{"formula": "NpSr3Na2S6", "sg": "C2/m", "xc": "r2SCAN+rVV10", "net magnetization [μ_B/atom]": 0.00}